DFT results

Compound, Space group, System, Functional, Remark, Frequency ω at which the normalized cumulative κL of 100 nm grains reaches 50% [cm^-1], Frequency ω at which the normalized cumulative κL of 100 nm grains reaches 90% [cm^-1]
titanite-type CaSi2O5, C2/c, at 600 K, r²SCAN, -, 141, 535
SnMnSr, "P4/nmm, no. 129", for T = 600 K, r²SCAN, -, 56, 114
MoMg₃O₆, "R3, no. 146", for T = 600 K, r²SCAN, -, 93, 282
SnBa₂S₄, "P2₁/c, no. 14", for T = 300 K, r2SCAN+rVV10, -, 30, 120
W₂BaTeO₉, "P2₁, no. 4", for T = 600 K, r²SCAN, -, 42, 392
La2O2(SO4), C2/c, at 600 K, r²SCAN, -, 78, 429
CuAu-type copper indium ditelluride, -, for T = 300 K, r2SCAN+rVV10, -, 46, 88
Bi2NiPtO6, R3, at 300 K, r2SCAN+U, -, 51, 131
PbFCl-type barium chlorofluoride, -, for T = 300 K, r²SCAN, -, 62, 157
BiTlPo₂, "R-3m, no. 166", for T = 300 K, r2SCAN+rVV10, -, 30, 69
VTiY₂O₆, "P2₁/c, no. 14", for T = 600 K, r2SCAN+U, -, 77, 276
Mn₂Ru(CN)₆ (manganese(II) hexacyanoruthenate(II)), "P-31m, no. 162", for T = 300 K, r²SCAN, -, 66, 156
HgCu₂GeSeS₃, "Cm, no. 8", for T = 300 K, r²SCAN, -, 36, 100
CoSr₃ON₂, "P4/mmm, no. 123", for T = 300 K, r²SCAN, -, 94, 180
V₂SnSrO₈, "C2/c, no. 15", for T = 600 K, r²SCAN, -, 70, 754
TiVO4, Cm, at 300 K, r2SCAN+U, -, 128, 311
SnKSb, "P6₃mc, no. 186", for T = 600 K, r2SCAN+rVV10, -, 37, 64
PdGeO₄, "C2/m, no. 12", for T = 600 K, r2SCAN+rVV10, -, 124, 287
Zn4MnTe4Se, I-4, at 300 K, r2SCAN+rVV10, -, 45, 93
Ba₃Sb₂O, "Pbam, no. 55", for T = 300 K, r2SCAN+rVV10, -, 39, 90
Mg₂GeS₄, "I-42m, no. 121", for T = 600 K, r²SCAN, -, 60, 202
FeN, F-43m, at 600 K, r²SCAN, "These force constants put the top of the spectrum at 581 cm⁻¹, where frozen waves give 616, so the fit is doubtful", 131, 205
Ca₄BaSe₅, "C2/m, no. 12", for T = 600 K, r2SCAN+rVV10, -, 63, 127
FeSc(AsO4)2, I-4m2, at 600 K, r2SCAN+U, -, 115, 378